Simulation summary

formula; space group; case; theory; remark; result
monoclinic Zn₄Cu₂Y₃(001); C2/m; 22.7 Å film; DFT-PBEsol; -; density of states within about 0.2 eV of the Fermi energy 0.835 states/eV per atom
cubic AlFeCrW(110); F4̄3m; 8.3 Å film; DFT-r2SCAN; doubtful; surface formation energy 2.15 J/m^2
C15 TiCo2; Fd-3m; Re substituting for Ti, 12.5% Re; DFT-HSE06; -; "density of states within about 0.4 eV of the Fermi energy 0.420 states/eV per atom; spin polarisation near the Fermi level 6.51 %; total spin moment m_s of the cell 20.16 μB; largest local spin magnetic moment μ_spin 1.816 μB"
tetragonal NpYH₄; P4/mmm; -; vdW-DF2; -; theoretical energy band gap 0.00 eV